Relaxed structures from a DFT study of these cases:
- a layer of atomic H on the ferromagnetic Co(0001) surface; 10.5 H atoms/nm²
- subsurface interstitial H under the ferromagnetic Co(0001) surface
- inward diffusion of H at the ferromagnetic Co(0001) surface
- outward diffusion of H at the ferromagnetic Co(0001) surface
- the transition state for diffusion of H into the ferromagnetic Co(0001) surface

They can include metastable forms, forms that only their symmetry keeps from distorting, and reference structures, such as a clean host or a free molecule. Many lattices were held, and may come from another functional. Learned potentials proposed many of the starting structures, and made any amorphous part.

A slab (54 Co and 5 H atoms, net moment 84 μB), relaxed in rev-vdW-DF2 with the first 18 atoms held:
59
Lattice="7.4199 0 0 -3.7099 6.4258 0 0 0 23.5" pbc="T T F"
Co 0 1.428 5.5
Co 2.473 1.428 5.5
Co 4.947 1.428 5.5
Co -1.237 3.57 5.5
Co 1.237 3.57 5.5
Co 3.71 3.57 5.5
Co -2.473 5.712 5.5
Co 0 5.712 5.5
Co 2.473 5.712 5.5
Co 1.237 0.714 7.497
Co 3.71 0.714 7.497
Co 6.183 0.714 7.497
Co 0 2.856 7.497
Co 2.473 2.856 7.497
Co 4.947 2.856 7.497
Co -1.237 4.998 7.497
Co 1.237 4.998 7.497
Co 3.71 4.998 7.497
Co 0.001 1.428 9.514
Co 2.473 1.428 9.514
Co 4.947 1.428 9.513
Co -1.236 3.57 9.514
Co 1.237 3.57 9.514
Co 3.71 3.57 9.514
Co -2.473 5.712 9.515
Co 0 5.711 9.514
Co 2.474 5.711 9.514
Co 1.237 0.713 11.496
Co 3.71 0.714 11.493
Co 6.183 0.714 11.493
Co 0.001 2.856 11.495
Co 2.473 2.856 11.495
Co 4.947 2.856 11.493
Co -1.237 4.998 11.497
Co 1.237 4.997 11.495
Co 3.711 4.998 11.496
Co -0.001 1.425 13.508
Co 2.475 1.426 13.508
Co 4.947 1.428 13.498
Co -1.239 3.57 13.508
Co 1.237 3.57 13.506
Co 3.713 3.57 13.508
Co -2.473 5.711 13.526
Co -0.001 5.714 13.508
Co 2.476 5.714 13.508
Co 1.238 0.724 15.484
Co 3.723 0.721 15.465
Co 6.172 0.721 15.466
Co 4.947 2.841 15.466
Co 0.007 2.859 15.458
Co 2.468 2.859 15.458
Co -1.227 4.992 15.485
Co 1.237 4.991 15.458
Co 3.702 4.992 15.485
H 2.522 0.027 16.428
H 7.373 0.027 16.428
H 4.948 4.228 16.428
H 4.947 1.428 16.465
H 1.238 3.569 16.461

A slab (54 Co and 5 H atoms, net moment 83.9 μB), relaxed in rev-vdW-DF2 with the first 18 atoms held:
59
Lattice="7.4199 0 0 -3.7099 6.4258 0 0 0 23.5" pbc="T T F"
Co 0 1.428 5.5
Co 2.473 1.428 5.5
Co 4.947 1.428 5.5
Co -1.237 3.57 5.5
Co 1.237 3.57 5.5
Co 3.71 3.57 5.5
Co -2.473 5.712 5.5
Co 0 5.712 5.5
Co 2.473 5.712 5.5
Co 1.237 0.714 7.497
Co 3.71 0.714 7.497
Co 6.183 0.714 7.497
Co 0 2.856 7.497
Co 2.473 2.856 7.497
Co 4.947 2.856 7.497
Co -1.237 4.998 7.497
Co 1.237 4.998 7.497
Co 3.71 4.998 7.497
Co 0.001 1.428 9.515
Co 2.473 1.428 9.514
Co 4.946 1.428 9.513
Co -1.236 3.57 9.514
Co 1.236 3.57 9.514
Co 3.71 3.569 9.513
Co -2.473 5.712 9.514
Co 0 5.712 9.514
Co 2.473 5.711 9.515
Co 1.236 0.714 11.497
Co 3.71 0.714 11.493
Co 6.185 0.714 11.496
Co -0.001 2.855 11.497
Co 2.473 2.856 11.493
Co 4.948 2.856 11.493
Co -1.236 4.997 11.495
Co 1.236 4.998 11.496
Co 3.711 4.997 11.494
Co 0.003 1.428 13.517
Co 2.473 1.428 13.514
Co 4.946 1.428 13.503
Co -1.237 3.573 13.507
Co 1.238 3.567 13.507
Co 3.711 3.564 13.502
Co -2.47 5.712 13.513
Co -0.004 5.714 13.508
Co 2.475 5.709 13.505
Co 3.704 4.984 15.442
Co 1.228 0.711 15.488
Co 3.717 0.716 15.472
Co 6.178 0.702 15.455
Co -0.011 2.86 15.48
Co 2.476 2.863 15.468
Co 4.952 2.855 15.462
Co -1.231 4.997 15.496
Co 1.24 5.002 15.453
H 1.24 2.176 16.426
H 3.732 2.169 16.431
H 3.71 6.383 16.43
H -1.274 3.562 16.46
H 0.001 5.746 16.453

A slab (54 Co and 5 H atoms, net moment 84.1 μB), relaxed in rev-vdW-DF2 with the first 18 atoms held:
59
Lattice="7.4199 0 0 -3.7099 6.4258 0 0 0 23.5" pbc="T T F"
Co 0 1.428 5.5
Co 2.473 1.428 5.5
Co 4.947 1.428 5.5
Co -1.237 3.57 5.5
Co 1.237 3.57 5.5
Co 3.71 3.57 5.5
Co -2.473 5.712 5.5
Co 0 5.712 5.5
Co 2.473 5.712 5.5
Co 1.237 0.714 7.497
Co 3.71 0.714 7.497
Co 6.183 0.714 7.497
Co 0 2.856 7.497
Co 2.473 2.856 7.497
Co 4.947 2.856 7.497
Co -1.237 4.998 7.497
Co 1.237 4.998 7.497
Co 3.71 4.998 7.497
Co 0 1.428 9.513
Co 2.473 1.429 9.515
Co 4.947 1.428 9.513
Co -1.237 3.57 9.513
Co 1.238 3.57 9.514
Co 3.709 3.57 9.514
Co -2.474 5.711 9.515
Co 0.001 5.711 9.515
Co 2.473 5.711 9.514
Co 1.238 0.713 11.496
Co 3.709 0.713 11.496
Co 6.183 0.712 11.491
Co 0.002 2.856 11.492
Co 2.473 2.857 11.499
Co 4.945 2.857 11.491
Co -1.237 4.999 11.496
Co 1.238 4.997 11.499
Co 3.709 4.997 11.498
Co -0.002 1.428 13.502
Co 2.473 1.429 13.513
Co 4.949 1.428 13.502
Co -1.237 3.568 13.502
Co 1.236 3.569 13.512
Co 3.711 3.569 13.512
Co -2.475 5.711 13.513
Co 0.001 5.711 13.513
Co 2.473 5.713 13.512
Co 1.236 0.714 15.451
Co 3.711 0.714 15.451
Co 6.183 0.722 15.463
Co -0.007 2.851 15.463
Co 2.473 2.851 15.497
Co 4.954 2.851 15.463
Co -1.237 4.996 15.451
Co 1.233 4.999 15.496
Co 3.714 5 15.497
H 2.474 0 16.429
H -1.237 2.142 16.443
H 1.184 3.539 16.45
H 3.763 3.539 16.45
H 2.473 5.772 16.45

A slab (54 Co and 5 H atoms, net moment 83.7 μB), relaxed in rev-vdW-DF2 with the first 18 atoms held:
59
Lattice="7.4199 0 0 -3.7099 6.4258 0 0 0 23.5" pbc="T T F"
Co 0 1.428 5.5
Co 2.473 1.428 5.5
Co 4.947 1.428 5.5
Co -1.237 3.57 5.5
Co 1.237 3.57 5.5
Co 3.71 3.57 5.5
Co -2.473 5.712 5.5
Co 0 5.712 5.5
Co 2.473 5.712 5.5
Co 1.237 0.714 7.497
Co 3.71 0.714 7.497
Co 6.183 0.714 7.497
Co 0 2.856 7.497
Co 2.473 2.856 7.497
Co 4.947 2.856 7.497
Co -1.237 4.998 7.497
Co 1.237 4.998 7.497
Co 3.71 4.998 7.497
Co 0 1.428 9.514
Co 2.473 1.428 9.514
Co 4.947 1.428 9.514
Co -1.237 3.57 9.514
Co 1.236 3.57 9.514
Co 3.71 3.569 9.514
Co -2.473 5.713 9.513
Co 0 5.712 9.513
Co 2.473 5.712 9.514
Co 1.237 0.716 11.495
Co 3.71 0.716 11.495
Co 6.183 0.713 11.498
Co -0.001 2.855 11.495
Co 2.473 2.856 11.494
Co 4.947 2.855 11.494
Co -1.237 4.998 11.493
Co 1.237 4.998 11.495
Co 3.71 4.998 11.495
Co -0.001 1.427 13.515
Co 2.473 1.43 13.511
Co 4.948 1.427 13.515
Co -1.236 3.571 13.502
Co 1.235 3.565 13.503
Co 3.712 3.566 13.503
Co -2.472 5.716 13.504
Co -0.001 5.717 13.504
Co 2.473 5.711 13.511
Co -1.236 5.001 15.448
Co 1.232 4.984 15.445
Co 3.715 4.984 15.445
Co 1.24 0.711 15.475
Co 3.707 0.711 15.475
Co 6.184 0.693 15.493
Co -0.013 2.866 15.474
Co 2.474 2.868 15.464
Co 4.961 2.866 15.474
H 1.242 2.178 16.418
H 3.706 2.178 16.418
H -3.674 6.401 16.429
H 1.202 6.401 16.429
H -1.237 3.587 16.464

A slab (54 Co and 5 H atoms, net moment 84.1 μB), relaxed in rev-vdW-DF2 with the first 18 atoms held:
59
Lattice="7.4199 0 0 -3.7099 6.4258 0 0 0 23.5" pbc="T T F"
Co 0 1.428 5.5
Co 2.473 1.428 5.5
Co 4.947 1.428 5.5
Co -1.237 3.57 5.5
Co 1.237 3.57 5.5
Co 3.71 3.57 5.5
Co -2.473 5.712 5.5
Co 0 5.712 5.5
Co 2.473 5.712 5.5
Co 1.237 0.714 7.497
Co 3.71 0.714 7.497
Co 6.183 0.714 7.497
Co 0 2.856 7.497
Co 2.473 2.856 7.497
Co 4.947 2.856 7.497
Co -1.237 4.998 7.497
Co 1.237 4.998 7.497
Co 3.71 4.998 7.497
Co -0.001 1.429 9.514
Co 2.473 1.429 9.514
Co 4.947 1.429 9.514
Co -1.237 3.569 9.514
Co 1.236 3.569 9.515
Co 3.71 3.57 9.515
Co -2.474 5.712 9.514
Co -0.001 5.712 9.515
Co 2.474 5.713 9.515
Co 1.237 0.714 11.491
Co 3.711 0.716 11.494
Co 6.181 0.715 11.496
Co -0.002 2.857 11.496
Co 2.475 2.857 11.497
Co 4.946 2.856 11.497
Co -1.238 4.996 11.495
Co 1.237 4.998 11.493
Co 3.71 4.996 11.497
Co 0 1.428 13.512
Co 2.469 1.428 13.506
Co 4.948 1.433 13.514
Co -1.24 3.566 13.514
Co 1.236 3.568 13.506
Co 3.715 3.567 13.513
Co -2.475 5.716 13.506
Co -0.002 5.713 13.497
Co 2.475 5.714 13.506
Co 3.704 0.702 15.445
Co -1.229 5.009 15.445
Co 1.231 5.001 15.426
Co 1.239 0.713 15.468
Co 6.178 0.701 15.479
Co 0.009 2.868 15.479
Co 2.47 2.862 15.47
Co 3.703 4.998 15.47
Co 4.947 2.855 15.558
H 1.267 2.15 16.436
H 3.718 6.396 16.436
H 4.939 1.39 16.456
H -1.208 3.596 16.456
H 3.683 3.585 16.462

A slab (54 Co and 5 H atoms, net moment 83.5 μB), relaxed in rev-vdW-DF2 with the first 18 atoms held:
59
Lattice="7.4199 0 0 -3.7099 6.4258 0 0 0 23.5" pbc="T T F"
Co 0 1.428 5.5
Co 2.473 1.428 5.5
Co 4.947 1.428 5.5
Co -1.237 3.57 5.5
Co 1.237 3.57 5.5
Co 3.71 3.57 5.5
Co -2.473 5.712 5.5
Co 0 5.712 5.5
Co 2.473 5.712 5.5
Co 1.237 0.714 7.497
Co 3.71 0.714 7.497
Co 6.183 0.714 7.497
Co 0 2.856 7.497
Co 2.473 2.856 7.497
Co 4.947 2.856 7.497
Co -1.237 4.998 7.497
Co 1.237 4.998 7.497
Co 3.71 4.998 7.497
Co 0 1.428 9.513
Co 2.473 1.429 9.513
Co 4.946 1.43 9.513
Co -1.238 3.57 9.513
Co 1.239 3.569 9.512
Co 3.711 3.569 9.517
Co -2.474 5.711 9.513
Co -0.001 5.712 9.513
Co 2.475 5.71 9.513
Co 1.24 0.711 11.495
Co 3.709 0.716 11.494
Co 6.178 0.71 11.493
Co 0 2.864 11.492
Co 2.475 2.855 11.498
Co 4.949 2.856 11.5
Co -1.239 4.998 11.495
Co 1.237 4.997 11.491
Co 3.711 4.997 11.498
Co -0.004 1.431 13.434
Co 2.469 1.427 13.523
Co 4.943 1.425 13.517
Co -1.234 3.577 13.513
Co 1.241 3.569 13.508
Co 3.715 3.563 13.509
Co -2.475 5.716 13.519
Co -0.002 5.715 13.503
Co 2.472 5.707 13.508
H -0.056 1.474 15.078
Co 1.228 5.003 15.433
Co 6.084 0.62 15.527
Co 3.704 0.7 15.457
Co 2.489 2.863 15.485
Co 4.962 2.861 15.484
Co -1.24 5.018 15.47
Co 3.705 4.973 15.457
Co 1.285 0.674 15.555
Co 0.014 2.986 15.556
H 3.743 2.147 16.432
H 1.271 2.22 16.465
H -1.257 3.607 16.505
H 3.698 6.335 16.468

A slab (54 Co and 5 H atoms, net moment 83.8 μB), relaxed in rev-vdW-DF2 with the first 18 atoms held:
59
Lattice="7.4199 0 0 -3.7099 6.4258 0 0 0 23.5" pbc="T T F"
Co 0 1.428 5.5
Co 2.473 1.428 5.5
Co 4.947 1.428 5.5
Co -1.237 3.57 5.5
Co 1.237 3.57 5.5
Co 3.71 3.57 5.5
Co -2.473 5.712 5.5
Co 0 5.712 5.5
Co 2.473 5.712 5.5
Co 1.237 0.714 7.497
Co 3.71 0.714 7.497
Co 6.183 0.714 7.497
Co 0 2.856 7.497
Co 2.473 2.856 7.497
Co 4.947 2.856 7.497
Co -1.237 4.998 7.497
Co 1.237 4.998 7.497
Co 3.71 4.998 7.497
Co 0 1.429 9.517
Co 2.472 1.429 9.517
Co 4.946 1.431 9.514
Co -1.238 3.569 9.514
Co 1.238 3.569 9.511
Co 3.711 3.569 9.515
Co -2.474 5.713 9.516
Co -0.001 5.712 9.511
Co 2.474 5.712 9.512
Co 1.237 0.714 11.503
Co 3.714 0.714 11.491
Co 6.178 0.713 11.493
Co -0.002 2.864 11.492
Co 2.477 2.86 11.495
Co 4.947 2.857 11.501
Co -1.234 4.994 11.492
Co 1.236 4.997 11.491
Co 3.708 4.993 11.496
Co 4.948 1.426 13.519
Co -0.06 1.467 13.481
Co 2.534 1.462 13.494
Co -1.232 3.573 13.521
Co 1.238 3.571 13.516
Co 3.709 3.569 13.529
Co -2.472 5.647 13.492
Co 0.003 5.711 13.508
Co 2.471 5.71 13.511
H 1.231 0.72 14.104
Co 1.233 5 15.438
Co 3.72 0.696 15.468
Co 6.167 0.698 15.476
Co -0.009 2.88 15.508
Co 2.473 2.865 15.505
Co 4.957 2.858 15.49
Co -1.23 5.003 15.481
Co 3.694 4.986 15.48
Co 1.231 0.701 15.688
H 3.734 2.15 16.443
H 1.232 2.202 16.509
H -1.247 3.583 16.487
H 3.676 6.371 16.523

A slab (54 Co and 5 H atoms, net moment 83.8 μB), relaxed in rev-vdW-DF2 with the first 18 atoms held:
59
Lattice="7.4199 0 0 -3.7099 6.4258 0 0 0 23.5" pbc="T T F"
Co 0 1.428 5.5
Co 2.473 1.428 5.5
Co 4.947 1.428 5.5
Co -1.237 3.57 5.5
Co 1.237 3.57 5.5
Co 3.71 3.57 5.5
Co -2.473 5.712 5.5
Co 0 5.712 5.5
Co 2.473 5.712 5.5
Co 1.237 0.714 7.497
Co 3.71 0.714 7.497
Co 6.183 0.714 7.497
Co 0 2.856 7.497
Co 2.473 2.856 7.497
Co 4.947 2.856 7.497
Co -1.237 4.998 7.497
Co 1.237 4.998 7.497
Co 3.71 4.998 7.497
Co 0.001 1.428 9.513
Co 2.473 1.428 9.513
Co 4.946 1.429 9.512
Co -1.237 3.57 9.513
Co 1.237 3.569 9.514
Co 3.71 3.569 9.516
Co -2.474 5.712 9.513
Co 0 5.712 9.512
Co 2.474 5.711 9.515
Co 1.238 0.712 11.498
Co 3.709 0.714 11.495
Co 6.183 0.71 11.493
Co 0 2.858 11.492
Co 2.474 2.855 11.495
Co 4.946 2.856 11.494
Co -1.238 4.999 11.495
Co 1.237 4.996 11.493
Co 3.711 4.997 11.497
Co 0.025 1.416 13.495
Co 2.47 1.427 13.522
Co 4.923 1.414 13.492
Co -1.236 3.601 13.489
Co 1.243 3.565 13.511
Co 3.706 3.567 13.513
Co -2.473 5.717 13.516
Co -0.004 5.715 13.504
Co 2.475 5.704 13.508
H -1.237 2.143 14.575
Co 1.233 4.999 15.434
Co 6.167 0.646 15.49
Co 1.233 0.708 15.505
Co 3.707 0.7 15.465
Co 0.02 2.903 15.517
Co 2.476 2.86 15.492
Co 4.928 2.886 15.513
Co -1.235 5.023 15.472
Co 3.701 4.984 15.463
H 1.239 2.192 16.456
H 3.732 2.17 16.457
H -1.239 3.6 16.483
H 3.701 6.372 16.461

A slab (54 Co and 5 H atoms, net moment 84 μB), relaxed in rev-vdW-DF2 with the first 18 atoms held:
59
Lattice="7.4199 0 0 -3.7099 6.4258 0 0 0 23.5" pbc="T T F"
Co 0 1.428 5.5
Co 2.473 1.428 5.5
Co 4.947 1.428 5.5
Co -1.237 3.57 5.5
Co 1.237 3.57 5.5
Co 3.71 3.57 5.5
Co -2.473 5.712 5.5
Co 0 5.712 5.5
Co 2.473 5.712 5.5
Co 1.237 0.714 7.497
Co 3.71 0.714 7.497
Co 6.183 0.714 7.497
Co 0 2.856 7.497
Co 2.473 2.856 7.497
Co 4.947 2.856 7.497
Co -1.237 4.998 7.497
Co 1.237 4.998 7.497
Co 3.71 4.998 7.497
Co 0 1.429 9.516
Co 2.472 1.429 9.516
Co 4.946 1.426 9.514
Co -1.234 3.569 9.512
Co 1.237 3.569 9.516
Co 3.707 3.568 9.512
Co -2.474 5.715 9.512
Co 0.001 5.714 9.514
Co 2.471 5.714 9.515
Co 1.237 0.721 11.497
Co 3.71 0.714 11.5
Co 6.182 0.713 11.502
Co 4.947 2.826 11.482
Co 0.005 2.854 11.497
Co 2.469 2.852 11.499
Co -1.212 5.012 11.481
Co 1.237 4.998 11.5
Co 3.684 5.013 11.483
H 4.945 4.284 12.5
Co 0.002 1.43 13.526
Co 2.47 1.429 13.528
Co 4.947 1.422 13.525
Co -1.208 3.556 13.541
Co 1.239 3.566 13.521
Co 3.686 3.551 13.546
Co -2.472 5.747 13.546
Co 0.005 5.717 13.517
Co 2.468 5.716 13.523
Co 1.234 5.001 15.446
Co 1.229 0.713 15.508
Co 3.715 0.702 15.464
Co 6.171 0.701 15.475
Co -0.007 2.87 15.504
Co 2.474 2.856 15.501
Co 4.96 2.856 15.506
Co -1.232 5.006 15.48
Co 3.697 4.99 15.48
H 1.238 2.178 16.464
H 3.731 2.154 16.453
H -1.231 3.586 16.492
H 3.707 6.393 16.459

A slab (54 Co and 5 H atoms, net moment 83.8 μB), relaxed in rev-vdW-DF2 with the first 18 atoms held:
59
Lattice="7.4199 0 0 -3.7099 6.4258 0 0 0 23.5" pbc="T T F"
Co 0 1.428 5.5
Co 2.473 1.428 5.5
Co 4.947 1.428 5.5
Co -1.237 3.57 5.5
Co 1.237 3.57 5.5
Co 3.71 3.57 5.5
Co -2.473 5.712 5.5
Co 0 5.712 5.5
Co 2.473 5.712 5.5
Co 1.237 0.714 7.497
Co 3.71 0.714 7.497
Co 6.183 0.714 7.497
Co 0 2.856 7.497
Co 2.473 2.856 7.497
Co 4.947 2.856 7.497
Co -1.237 4.998 7.497
Co 1.237 4.998 7.497
Co 3.71 4.998 7.497
Co 0 1.428 9.521
Co 2.471 1.422 9.512
Co 4.948 1.423 9.511
Co -1.231 3.571 9.511
Co 1.232 3.571 9.511
Co 3.71 3.569 9.515
Co -2.469 5.716 9.511
Co 0 5.712 9.518
Co 2.469 5.716 9.511
Co 1.238 0.713 11.508
Co 3.709 0.709 11.505
Co 6.182 0.713 11.507
Co 2.408 2.816 11.479
Co 5.014 2.817 11.478
Co 0 2.859 11.507
Co -1.233 5 11.506
Co 1.232 5 11.504
Co 3.711 5.075 11.478
H 3.712 3.571 12.033
Co 0 1.429 13.535
Co 2.468 1.423 13.544
Co 4.948 1.424 13.534
Co -1.231 3.572 13.535
Co 1.233 3.567 13.537
Co -2.473 5.72 13.54
Co -0.001 5.714 13.52
Co 2.471 5.715 13.533
Co 3.711 3.565 13.635
Co 1.228 0.711 15.519
Co 3.715 0.702 15.473
Co 6.172 0.703 15.484
Co -0.008 2.872 15.513
Co 2.469 2.855 15.531
Co 4.967 2.854 15.532
Co -1.234 5.005 15.483
Co 1.233 5.001 15.456
Co 3.699 5.002 15.505
H 1.225 2.168 16.476
H 3.734 2.151 16.47
H -1.222 3.595 16.509
H 3.703 6.408 16.481

A slab (54 Co and 5 H atoms, net moment 83.5 μB), relaxed in rev-vdW-DF2 with the first 18 atoms held:
59
Lattice="7.4199 0 0 -3.7099 6.4258 0 0 0 23.5" pbc="T T F"
Co 0 1.428 5.5
Co 2.473 1.428 5.5
Co 4.947 1.428 5.5
Co -1.237 3.57 5.5
Co 1.237 3.57 5.5
Co 3.71 3.57 5.5
Co -2.473 5.712 5.5
Co 0 5.712 5.5
Co 2.473 5.712 5.5
Co 1.237 0.714 7.497
Co 3.71 0.714 7.497
Co 6.183 0.714 7.497
Co 0 2.856 7.497
Co 2.473 2.856 7.497
Co 4.947 2.856 7.497
Co -1.237 4.998 7.497
Co 1.237 4.998 7.497
Co 3.71 4.998 7.497
Co 3.71 3.57 9.428
Co 0 1.428 9.521
Co 2.47 1.424 9.52
Co 4.949 1.424 9.519
Co -1.232 3.57 9.52
Co 1.232 3.569 9.52
Co -2.471 5.717 9.52
Co 0 5.712 9.523
Co 2.471 5.717 9.52
H 3.71 3.568 11.028
Co 1.238 0.713 11.508
Co 3.709 0.709 11.51
Co 6.182 0.713 11.509
Co -0.001 2.859 11.509
Co -1.232 5 11.512
Co 1.231 5 11.511
Co 2.401 2.814 11.554
Co 5.02 2.815 11.552
Co 3.711 5.081 11.552
Co 0 1.43 13.539
Co 4.947 1.423 13.541
Co -1.229 3.575 13.54
Co 1.23 3.57 13.543
Co 3.711 3.568 13.534
Co -2.47 5.721 13.545
Co -0.001 5.715 13.53
Co 2.467 5.718 13.539
Co 2.47 1.421 13.551
Co 1.229 0.71 15.521
Co 3.716 0.703 15.483
Co 6.173 0.703 15.489
Co -0.009 2.871 15.517
Co 2.478 2.859 15.506
Co 4.96 2.861 15.507
Co -1.234 5.007 15.49
Co 1.233 5.002 15.464
Co 3.702 4.989 15.479
H 1.243 2.179 16.462
H 3.736 2.161 16.462
H -1.24 3.588 16.501
H 3.705 6.383 16.468

A slab (54 Co and 5 H atoms, net moment 83.8 μB), relaxed in rev-vdW-DF2 with the first 18 atoms held:
59
Lattice="7.4199 0 0 -3.7099 6.4258 0 0 0 23.5" pbc="T T F"
Co 0 1.428 5.5
Co 2.473 1.428 5.5
Co 4.947 1.428 5.5
Co -1.237 3.57 5.5
Co 1.237 3.57 5.5
Co 3.71 3.57 5.5
Co -2.473 5.712 5.5
Co 0 5.712 5.5
Co 2.473 5.712 5.5
Co 1.237 0.714 7.497
Co 3.71 0.714 7.497
Co 6.183 0.714 7.497
Co 0 2.856 7.497
Co 2.473 2.856 7.497
Co 4.947 2.856 7.497
Co -1.237 4.998 7.497
Co 1.237 4.998 7.497
Co 3.71 4.998 7.497
Co 0 1.429 9.515
Co 2.473 1.429 9.514
Co 4.947 1.429 9.514
Co -1.237 3.569 9.515
Co 1.237 3.569 9.513
Co 3.71 3.569 9.513
Co -2.474 5.712 9.513
Co -0.001 5.712 9.512
Co 2.474 5.712 9.514
Co 1.235 0.715 11.495
Co 3.711 0.716 11.492
Co 6.184 0.714 11.495
Co -0.001 2.858 11.496
Co 2.475 2.857 11.499
Co 4.947 2.857 11.496
Co -1.237 4.996 11.492
Co 1.236 4.997 11.495
Co 3.71 4.996 11.499
Co -0.004 1.433 13.517
Co 4.953 1.433 13.508
Co 2.471 1.457 13.5
Co -1.235 3.568 13.51
Co 1.238 3.569 13.514
Co 3.71 3.568 13.517
Co -2.502 5.701 13.493
Co 0.022 5.702 13.489
Co 2.473 5.712 13.508
H -1.259 6.407 14.602
Co 1.241 4.996 15.442
Co 1.188 0.735 15.522
Co 3.767 0.726 15.476
Co 6.173 0.702 15.465
Co -0.009 2.87 15.494
Co 2.479 2.868 15.497
Co 4.963 2.859 15.491
Co -1.232 4.955 15.491
Co 3.695 4.985 15.47
H 1.23 2.177 16.457
H 3.75 2.157 16.455
H -1.234 3.582 16.504
H 3.698 6.393 16.463

A slab (54 Co and 5 H atoms, net moment 83.8 μB), relaxed in rev-vdW-DF2 with the first 18 atoms held:
59
Lattice="7.4199 0 0 -3.7099 6.4258 0 0 0 23.5" pbc="T T F"
Co 0 1.428 5.5
Co 2.473 1.428 5.5
Co 4.947 1.428 5.5
Co -1.237 3.57 5.5
Co 1.237 3.57 5.5
Co 3.71 3.57 5.5
Co -2.473 5.712 5.5
Co 0 5.712 5.5
Co 2.473 5.712 5.5
Co 1.237 0.714 7.497
Co 3.71 0.714 7.497
Co 6.183 0.714 7.497
Co 0 2.856 7.497
Co 2.473 2.856 7.497
Co 4.947 2.856 7.497
Co -1.237 4.998 7.497
Co 1.237 4.998 7.497
Co 3.71 4.998 7.497
Co 0.001 1.427 9.514
Co 2.472 1.427 9.516
Co 4.946 1.428 9.514
Co -1.236 3.57 9.514
Co 1.237 3.569 9.513
Co 3.71 3.569 9.514
Co -2.473 5.713 9.515
Co -0.001 5.712 9.513
Co 2.474 5.712 9.514
Co 1.237 0.714 11.499
Co 3.709 0.716 11.496
Co 6.184 0.716 11.495
Co -0.001 2.855 11.495
Co 2.475 2.855 11.496
Co 4.947 2.856 11.494
Co -1.238 4.997 11.495
Co 1.236 4.997 11.491
Co 3.712 4.997 11.495
Co 0.004 1.426 13.518
Co 2.47 1.426 13.526
Co 4.944 1.43 13.505
Co -1.234 3.572 13.5
Co 1.238 3.566 13.502
Co 3.71 3.568 13.504
Co -2.473 5.717 13.518
Co -0.003 5.715 13.501
Co 2.473 5.712 13.498
Co 6.167 0.704 15.45
Co 1.237 4.998 15.419
Co 3.693 4.989 15.449
Co 1.224 0.708 15.536
Co 3.729 0.708 15.475
Co -0.009 2.868 15.475
Co 2.477 2.874 15.474
Co 4.962 2.865 15.467
Co -1.231 4.984 15.475
H 1.221 2.185 16.43
H 3.76 2.171 16.421
H -1.209 6.392 16.425
H 3.675 6.406 16.436
H -1.235 3.572 16.472

A slab (54 Co and 5 H atoms, net moment 83.9 μB), relaxed in rev-vdW-DF2 with the first 18 atoms held:
59
Lattice="7.4199 0 0 -3.7099 6.4258 0 0 0 23.5" pbc="T T F"
Co 0 1.428 5.5
Co 2.473 1.428 5.5
Co 4.947 1.428 5.5
Co -1.237 3.57 5.5
Co 1.237 3.57 5.5
Co 3.71 3.57 5.5
Co -2.473 5.712 5.5
Co 0 5.712 5.5
Co 2.473 5.712 5.5
Co 1.237 0.714 7.497
Co 3.71 0.714 7.497
Co 6.183 0.714 7.497
Co 0 2.856 7.497
Co 2.473 2.856 7.497
Co 4.947 2.856 7.497
Co -1.237 4.998 7.497
Co 1.237 4.998 7.497
Co 3.71 4.998 7.497
Co 0.001 1.428 9.517
Co 2.473 1.427 9.516
Co 4.947 1.429 9.516
Co -1.237 3.57 9.516
Co 1.234 3.567 9.511
Co 3.713 3.568 9.512
Co -2.472 5.713 9.516
Co -0.002 5.713 9.514
Co 2.474 5.716 9.512
Co 1.238 0.713 11.504
Co 3.708 0.714 11.5
Co 6.183 0.721 11.498
Co 2.475 2.825 11.482
Co -0.006 2.854 11.498
Co 4.953 2.853 11.498
Co -1.237 4.999 11.501
Co 1.211 5.012 11.478
Co 3.737 5.013 11.482
H 2.474 4.284 12.497
Co 0 1.43 13.525
Co 2.47 1.421 13.535
Co 4.945 1.43 13.518
Co -1.236 3.573 13.517
Co 1.212 3.554 13.544
Co 3.735 3.554 13.545
Co -2.47 5.721 13.529
Co -0.007 5.718 13.518
Co 2.472 5.742 13.541
Co 1.229 0.711 15.506
Co 3.716 0.704 15.465
Co 6.172 0.705 15.477
Co -0.011 2.873 15.502
Co 2.477 2.856 15.506
Co 4.961 2.861 15.497
Co -1.235 5.006 15.473
Co 1.232 5.003 15.454
Co 3.704 4.991 15.48
H 1.232 2.178 16.454
H 3.744 2.158 16.453
H -1.238 3.587 16.493
H 3.702 6.395 16.46

A slab (54 Co and 5 H atoms, net moment 84 μB), relaxed in rev-vdW-DF2 with the first 18 atoms held:
59
Lattice="7.4199 0 0 -3.7099 6.4258 0 0 0 23.5" pbc="T T F"
Co 0 1.428 5.5
Co 2.473 1.428 5.5
Co 4.947 1.428 5.5
Co -1.237 3.57 5.5
Co 1.237 3.57 5.5
Co 3.71 3.57 5.5
Co -2.473 5.712 5.5
Co 0 5.712 5.5
Co 2.473 5.712 5.5
Co 1.237 0.714 7.497
Co 3.71 0.714 7.497
Co 6.183 0.714 7.497
Co 0 2.856 7.497
Co 2.473 2.856 7.497
Co 4.947 2.856 7.497
Co -1.237 4.998 7.497
Co 1.237 4.998 7.497
Co 3.71 4.998 7.497
Co 0 1.428 9.514
Co 2.472 1.428 9.516
Co 4.947 1.429 9.513
Co -1.237 3.57 9.513
Co 1.237 3.569 9.512
Co 3.71 3.569 9.512
Co -2.473 5.713 9.515
Co -0.001 5.712 9.513
Co 2.474 5.712 9.514
Co 1.236 0.714 11.496
Co 3.709 0.715 11.493
Co 6.183 0.713 11.498
Co -0.001 2.857 11.498
Co 2.474 2.854 11.496
Co 4.949 2.856 11.497
Co -1.237 4.997 11.494
Co 1.235 4.998 11.491
Co 3.712 4.998 11.495
Co 0 1.427 13.52
Co 2.47 1.422 13.518
Co 4.949 1.427 13.511
Co -1.234 3.568 13.51
Co 1.213 3.553 13.491
Co 3.74 3.551 13.487
Co -2.471 5.72 13.513
Co -0.007 5.718 13.501
Co 2.473 5.735 13.493
H 2.496 4.239 14.57
Co 1.232 0.711 15.501
Co 3.716 0.705 15.455
Co 6.172 0.71 15.472
Co 2.478 2.817 15.513
Co -0.017 2.87 15.499
Co 4.972 2.853 15.496
Co -1.238 5.007 15.46
Co 1.186 5.03 15.457
Co 3.741 5.015 15.486
H 1.242 2.172 16.457
H 3.735 2.15 16.454
H -1.237 3.602 16.485
H 3.718 6.391 16.466
